Simulation summary

LAK on r²SCAN geometries gives an O atom (neighbours Ga at 1.79 Å (which has 4 O), Zn at 1.91 Å (4 O), Zn at 1.92 Å (4 O); 2.41 Å from the defect) at interstitial H (charge 0; as H on metal; nearest metals Zn at 1.8 Å, Zn at 2.0 Å, In at 2.3 Å, Ga at 2.7 Å and Ga at 3.1 Å) in InGaZnO4 (amorphous, quench rate = 270 K/ps) (remark: a learned potential made the glass; this form is never the stable one in HSE06) an isotropic ¹⁷O hyperfine coupling of -34.2 MHz, a principal ¹⁷O hyperfine value (smallest in size) of -19.4 MHz, a principal ¹⁷O hyperfine value (middle in size) of -19.6 MHz and a principal ¹⁷O hyperfine value (largest in size) of -63.6 MHz. HSE06-D3(BJ)//r²SCAN+rVV10 predicts that an inhibitor layer of HCOOH (bound by HCOOH + OH* → CHO2* + H2O) on methylated amorphous SiO2 (a model of SiOCH), with 2.8 Si-CH3 and 1.4 OH per nm² (1.45 nm² cell) (remark: r2SCAN+rVV10 missed its lab check on layers' densities and losses; one patch of a glass that a learned potential made; the slab may have a lower form) has a reaction energy per added molecule (from 0 to 0.7 per nm²) of 0.08 eV. ωB97M-V/SMD//B3LYP-D4 predicts that the reaction of the silicon oxynitride model cluster Si(OSiH3)2(NH2)-OSiH3 with aqueous F⁻ to break the Si–O bond (3 additional explicit water molecules, 1 M etchant, associative mechanism) (remark: this method missed its lab check; the change with temperature is unreliable) has a Gibbs energy barrier at 80 °C (largest rise from the reactants or any minimum reached first) of 84.0 kJ/mol and a log10 of the Eyring rate per bond in s⁻¹ (80 °C, 1 mol/L of etchant) of 0.4. r²SCAN + a Boltzmann size-effect model predicts that Ru ((11-20)-oriented single crystal, current in the (11-20) plane at 90° to [0001], completely diffuse boundary scattering at the surfaces) has a thin-film resistivity at 295 K (5 nm thick) of 13.3 μΩ cm, a thin-film resistivity at 295 K (10 nm thick) of 10.0 μΩ cm and a thin-film resistivity at 295 K (20 nm thick) of 8.39 μΩ cm. HSE06 (relaxed in HSE06) predicts that a V_O filled by two H in amorphous In-Zn-O, In:Zn = 1:1 (remark: a learned potential made the glass; not checked against measurements; a larger cell would probably lower r2SCAN's barrier at most sites) has a standard deviation over sites of the lowest single-hop barrier (charge 0, from two H on metals to H2) of 0.10 eV and a standard deviation over sites of the lowest single-hop barrier (charge 0, from two H on metals to one H on metal and a hydroxyl) of 0.62 eV. transition-state theory on rev-vdW-DF2//r²SCAN+rVV10 (no better than guessing on published processes) gives the initial uptake of bis(cyclopentadienyl)cobalt after the inhibitor butanethiol (100 Pa; a full layer wherever it stays) on bare Cu(111) versus amorphous SiO2 with 4.1 OH per nm² (precursor at 10 Pa) (remark: this method missed its lab check on sticking probabilities; first steps on ideal surfaces, not a film's selectivity; one patch of a glass that a learned potential made; the slab has a lower form; this approach missed its lab check on selectivity; uptake on Cu(111) is rough) a log10 of the uptake rate on Cu(111) over that on SiO2 (150 °C) of -28.1 and a log10 of the uptake rate on Cu(111) over that on SiO2 (250 °C) of -23.7. transition-state theory on rev-vdW-DF2//r²SCAN+rVV10 gives the reaction OH* + CF3C2H4SH → C3H4F3S* + H2O on amorphous HfO2 surface with an OH density of 6.7 nm⁻² (1.19 nm² periodic slab, gas held at 10 Pa) (remark: this method missed its lab check on sticking probabilities; one patch of a glass that a learned potential made; with estimated vibrations) a log10 of the rate constant of the reaction from the adsorbed state in s⁻¹ (250 °C) of 12.7. r²SCAN ΔSCF predicts that the S_N-O_N complex in AlN (charge 0, atom: O with 3 Al at 1.76 to 1.88 Å, part of the defect) (remark: such values missed their lab check) has a core-level O 1s binding-energy shift (relative to O on N's site at charge +1) of -2.78 eV, an initial-state part of the O 1s shift (relative to O on N's site at charge +1) of -2.72 eV and a final-state (screening) part of the O 1s shift (relative to O on N's site at charge +1) of -0.06 eV. r²SCAN+rVV10 gives SrTiO3 perovskite ((110) film clamped to the lattice of SrRuO3, space group Cc, pseudocubic axes a ≤ b) (remark: not checked against measurements; its symmetry isn't settled) a lattice constant a of 3.899 Å, a lattice constant b of 3.899 Å, a lattice constant c of 3.910 Å, a volume per formula unit of 59.44 Å³, a mean bond angle at the anions that join octahedra of 172.7 degrees and a largest deviation of a cell angle from 90° of 0.3 degrees. r²SCAN+rVV10 gives the reaction N-H* + HfCp(NMe2)3 → N-Hf(C5H5)(NMe2)2* + HNMe2 (HfCp(NMe2)3 = (cyclopentadienyl)tris(dimethylamido)hafnium) at a full inhibitor layer of acetic acid (bound by AcOH + NH2* → C2H3O2* + NH3; 4.3 per nm²), less one molecule per cell, on amorphous Si3N4 surface with 4.3 NH2 nm⁻² and 4.3 NH nm⁻² (1.16 nm² surface unit cell) (remark: one patch of a glass that a learned potential made; the slab has a lower form) a Bader charge of the reacting H atom at the transition state of 0.50 e and a Bader charge of the reacting Hf atom at the transition state of 2.36 e. r²SCAN-D4//ωB97X-D3(BJ) gives the gas-phase dissociation ZrCl(OMe) → Zr(OMe) + Cl (remark: not checked against measurements; a ground state's spin is unsure) a bond dissociation energy at 0 K of 5.38 eV. r²SCAN+rVV10 predicts that a Si(100)-(2×1) slab with one H per dimer atom, after 3.4 HCl molecules per nm² are adsorbed (surface unit cell of 1.18 nm²) (remark: a rebuilt layer, which a real surface needn't reach; this method missed its lab check on level shifts) has a highest occupied level of the slab (relative to vacuum) of -5.74 eV and a lowest unoccupied level of the slab (relative to vacuum) of -4.15 eV.